reaction Ru(cymene)(chd)* → Ru(cyclo[C(CH(CH2)(CH3))CHCHC(CH3)CHCH])(chd)* + H* on Ru(10-15) precovered with 5.9 O per nm², 1.69 nm² cell, chd: 1,3-cyclohexadiene, cymene: p-cymene by rev-vdW-DF2 (remark: this method missed its lab check on clean surfaces' barriers; the layer rearranges into a higher form than its reference, and a lower one may exist; the search may have missed a lower arrangement of the layer; the clean surface was searched harder than the layer) => energy of the transition state less that on the clean surface, both relative to the gas 2.32 eV
amorphous Al2O3 film with TiN(001) top and bottom electrodes and 5.2 × 10¹⁴ cm⁻² of extra oxygen, N atom (bonded to 5 Ti at 2.04 to 2.20 Å; 2.3 Å from the defect's centre; in the electrode's outer plane) at Si on Al's site (2.2 Å into the amorphous Al2O3 from the electrode's outer plane) in a stack by LAK ΔSCF on r²SCAN geometries (remark: atoms' shifts narrowly missed their lab check; one small model of the interface; the stack has a lower, rebuilt form) => core-level N 1s binding energy (from the Fermi level, calibrated to one measured line) 396.40 eV, core-level N 1s binding-energy shift (relative to the mean line inside the electrode without the defect) -0.84 eV
hydroxylated α-cristobalite SiO2(101) (single silanols, 4.9 OH/nm²), band of the Si-O stretch of OH bonded to Hf and Si (one mode per cell) at the reacting site before the step O-HfCl3* + H2O2 → O-HfCl2(OOH)* + HCl (earlier: HfCl4 binds at O-H and loses Cl as HCl), cell area 1.6 nm² by r²SCAN+rVV10 (remark: such values missed their lab check in r2SCAN+rVV10; less sure, as it couples to atoms that were held) => harmonic wavenumber 829 cm-1, harmonic wavenumber with D in place of H 809 cm-1
amorphous In-Ga-Zn oxide (In:Ga:Zn = 1:1:2), O atom (bonded to 2 In and 1 Zn; 3.20 Å from the defect) at an O vacancy with one H 2.4 Å away (charge -1; as H on metal; the missing O was bonded to 1 In, 1 Ga and 2 Zn; the metals nearest to the vacant site are Zn at 1.5 Å, Zn at 1.6 Å, In at 2.0 Å, Ga at 3.0 Å and Ga at 3.6 Å) by HSE06 on r²SCAN geometries (remark: such values missed their lab check; a learned potential made the glass; it may ionize in a larger cell; metals trap two of the electrons, and in HSE06 such forms are almost never as stable as charge +1; includes a lasting rearrangement of the glass) => quadrupole coupling C_Q of ¹⁷O 6.82 MHz
tetragonal Al3Ru2 [I4/mmm, no. 139], vacancy-mediated Sn diffusion, on the Al sublattice, in a pair with one Al vacancy by DFT-r2SCAN (remark: this method missed its lab check; an upper bound) => activation energy of diffusion at a fixed vacancy concentration 1.22 eV
amorphous Ga-Zn oxide (Ga:Zn = 2:1), Ga atom (bonded to 4 O at 1.81 to 1.94 Å), defect-free, quenched sample 3 by DFT-r2SCAN (remark: such values missed their lab check; a learned potential made the glass) => quadrupole coupling C_Q of ⁷¹Ga 15.9 MHz, field-gradient asymmetry η 0.56
InN (indium(III) nitride), vanadium at the In position, defect charge +2, conc. 1E20 cm-3, temp. 300 K, relaxation-time approx., w/o free-carrier scattering by PBEsol (partly with r²SCAN force constants) + T-matrix and Boltzmann transport (remark: the same calculation in r2SCAN missed its lab check on dopants that give free carriers; the defect's scattering is probably a little low; the change in the bonds probably reaches beyond the atoms calculated; from a small supercell, whose images affect the defect strongly; the host's gap nearly or wholly closes in this functional) => phonon frequency (below which 50% of the heat is carried) 1.5 THz, phonon mean free path (below which 50% of the heat is carried) 460 nm
amorphous 1:3:6 indium-gallium-zinc oxide, Ga atom (bonded to 4 O; 2.65 Å from the defect) at interstitial H (charge -1; as a hydroxyl; nearest metals Zn at 2.4 Å, Ga at 2.4 Å, Zn at 2.5 Å, Zn at 2.6 Å and Ga at 2.6 Å) by DFT-r2SCAN (remark: such values missed their lab check; a learned potential made the glass; metals trap two of the electrons, and in HSE06 such forms are almost never as stable as charge +1; includes a lasting rearrangement of the glass) => quadrupole coupling C_Q of ⁷¹Ga 16.9 MHz, field-gradient asymmetry η 0.40
amorphous 1:2:1 indium-gallium-zinc oxide, Zn atom (bonded to 5 O at 1.93 to 2.15 Å), pristine, quenched model 6 by HSE06 on r²SCAN geometries (remark: such values missed their lab check; a learned potential made the glass) => quadrupole coupling C_Q of ⁶⁷Zn 23.8 MHz
OH-covered wurtzite ZnO(0001) with 5.6 bridging OH groups per nm², reaction O-ZnMe* + H2O → O-Zn(OH)* + CH4 (co-reactant's ligand exchange; following O-H* + ZnMe2 → O-ZnMe* + CH4; the grafted Zn is bonded to one O and one OH of the surface), 1.08 nm² surface cell by transition-state theory on HSE06-D3(BJ)//r²SCAN+rVV10 (remark: r2SCAN+rVV10 missed its lab check on barriers; a lower path may exist; the barrier may be largely the molecule's release from another site; the polar slab has an unscreened field) => log10 of the rate constant of crossing the barrier in s⁻¹ (from the adsorbed state, 400 °C) 3.3
pre-reactive complex for the protonolysis reaction WO(CH3O)Cl3 + CH3OH → WO(CH3O)2Cl2 + HCl in the gas phase, spin multiplicity 1 by r²SCAN-D4//ωB97X-D3(BJ) (remark: not checked against measurements) => enthalpy at 298 K relative to the separated reactants -67.3 kJ/mol
Zr at the Ir/TiN coincidence phase boundary with (111) planes facing each other and Ti-terminated TiN, 1 solute per 1.02 nm², 16:13 surface unit cell match, twist angle 13.9°, TiN strain 0.8% and 0.8% by DFT-PBEsol (remark: the same calculation in r2SCAN missed its lab check; an idealized interface, with no sites tried inside the TiN; the conductor would break within itself first) => Rice-Wang change in the work of separation per solute atom (negative if embrittling) (solute on the Ir fracture surface) -0.68 eV
cubic Si (elemental silicon) [Fd-3m, no. 227], substitutional Pd on the Si site at the interstitial-type Frank partial dislocation, Burgers vector 1/3⟨111⟩, line along ⟨110⟩, fault plane (111), core structure: 5/7 ring, with every atom fourfold, one defect per 15.4 Å of line by DFT-r2SCAN => distance from Pd to its nearest atom (at the core, charge 0) 2.33 Å, Löwdin charge of Pd (at the core, charge 0) 0.41 e, distance of its best site from the core's centre (charge 0) 1.1 Å, excess Voronoi volume of its best site in the clean core (charge 0) -3.9 %
baddeleyite (zirconium oxide), N_O-Ca_Zr complex, charge +2, spin 1/2, on the O site with 3 Zr at a mean 2.09 Å, about C1 symmetry, nucleus: Zr with 7 O at 2.04 to 2.32 Å, 3.12 Å from the atom with the most spin by r²SCAN on HSE06 geometries (remark: the isotropic part is numerically unsure by about 3 MHz; the isotropic part lacks core polarization; in a test radical the isotropic part was over 25% off the all-electron value) => isotropic ⁹¹Zr hyperfine coupling a -14.6 MHz
rutile TiO2 [P42/mnm], F on O's site next to F on O's site, charge +1, spin 1/2, about C1 symmetry, nucleus: O with 3 Ti at 1.86 to 2.02 Å, 2.02 Å from the atom with the most spin by PBEsol on HSE06 geometries (remark: this charge is never the stable one; the sign means little, as η is near 1) => quadrupole coupling eQVzz/h of ¹⁷O 0.88 MHz
Si on Al's site near the interface of Al2O3 on Si(001), 2.5 Å into amorphous Al2O3 from interface 2, the lower (001) face of Si against Al2O3, site bonded to 4 O by TASK (remark: one site in one model; shallow levels aren't counted; includes a wider rearrangement of the stack) => stable charge across the gap of Si 1 e
bare (0001) surface of α-Al2O3, W atom (bonded to O and 4 Cl, and to O of the surface) of intact adsorbed WOCl4, surface coverage 0.73 nm⁻² by r²SCAN+rVV10 (remark: partly dissociated, with a bond stretched by over 18%; at best metastable, as a reacted form is lower; a bond of the surface opens) => bond length W-O 1.74 Å, shortest bond length W-Cl 2.27 Å, longest bond length W-Cl 2.77 Å, bond length W-O (to the surface) 1.81 Å, height above the adsorbate-free surface's top heavy atom 2.5 Å
amorphous ternary oxide containing indium and gallium in a mole ratio of 1 to 1, Ga atom (bonded to 4 O; 3.25 Å from the defect) at interstitial H (charge -1; as H on metal; nearest metals In at 1.8 Å, Ga at 2.9 Å, Ga at 3.0 Å, Ga at 3.2 Å and Ga at 3.3 Å) by HSE06 on r²SCAN geometries (remark: such values missed their lab check; a learned potential made the glass; usually not the lowest form at this charge) => quadrupole coupling C_Q of ⁷¹Ga 24.9 MHz
amorphous ternary oxide containing indium and gallium in a mole ratio of 2 to 1, O atom (bonded to 3 Ga; to 1 In and 3 Ga without the defect; 2.64 Å from the defect) at an O vacancy with one H 4.1 Å away (charge -1; as H on metal; the missing O was bonded to 1 In and 2 Ga; the metals nearest to the vacant site are In at 1.6 Å, In at 1.6 Å, In at 2.9 Å, In at 3.2 Å and Ga at 3.5 Å) by LAK on r²SCAN geometries (remark: such values missed their lab check; a learned potential made the glass; metals trap two of the electrons, and in HSE06 such forms are almost never as stable as charge +1) => quadrupole coupling C_Q of ¹⁷O 3.17 MHz
AlN (aluminium nitride), point defect Mn_Al, charge +1, spin 3/2, about Cs symmetry, nucleus: Al with 4 N at 1.87 to 1.95 Å, 3.08 Å from the atom with the most spin by DFT-HSE06 (remark: the isotropic part lacks core polarization) => isotropic ²⁷Al hyperfine coupling a 5.24 MHz, axial ²⁷Al hyperfine coupling b (A∥ = a + 2b) 0.84 MHz
the reaction Al(C2H5)3* → Al(C2H5)2* + C2H5* on Al-terminated γ-TiAl(110) precovered with 3.7 N(CH3)2 per nm², 1.37 nm² cell by harmonic transition-state theory on rev-vdW-DF2 (remark: this method missed its lab check on clean surfaces' barriers; it may split as it lands; the barrier may be far too high, as the path may not begin at the reactant's lowest pose; the layer rearranges into a higher form than its reference, and a lower one may exist; getting through the layer probably has a higher barrier; may be too fast, as any rise to the separated fragments isn't counted) => log10 of the forward rate constant in s⁻¹ (200 °C) 2.6, log10 of the forward rate constant in s⁻¹ (300 °C) 4.0, log10 of the forward rate constant in s⁻¹ (400 °C) 5.0
clean p(2×2)-reconstructed Si0.5Ge0.5(100) surface with asymmetric dimers, Si atom (bonded to 2 N and 2 C) of intact adsorbed SiMe2(NMe2)2, surface coverage 0.82 nm⁻² by r²SCAN ΔSCF on r²SCAN+rVV10 geometries (remark: not checked against measurements; one random arrangement of the alloy; at best metastable, as a reacted form is lower) => core-level Si 2p3/2 binding-energy shift (relative to Si bonded to 2 N and 2 C in gaseous SiMe2(NMe2)2) 0.85 eV, initial-state part of the Si 2p3/2 shift (relative to Si bonded to 2 N and 2 C in gaseous SiMe2(NMe2)2) 2.30 eV, final-state (screening) part of the Si 2p3/2 shift (relative to Si bonded to 2 N and 2 C in gaseous SiMe2(NMe2)2) -1.45 eV
single W atom adsorbed on the Al(111) surface at a biaxial tensile strain of 1.5% by r²SCAN+rVV10 => distance to the nearest Al atom (at the easiest hop's saddle) 2.41 Å, height above the clean surface's outermost atom (at the easiest hop's saddle) 1.58 Å, magnitude of its Hirshfeld spin moment (at the easiest hop's saddle) 2.01 μB
HfO2 [Pca21], N on O's site next to Sr on Hf's site, charge +1, at a 3-fold site of O, C1 symmetry, local vibrational mode: the only one by DFT-r2SCAN (remark: its lab check passed, but had no case like this; the structure may be metastable in r2SCAN) => isotope shift of the harmonic wavenumber (¹⁵N in place of ¹⁴N at the defect's N) -20.6 cm-1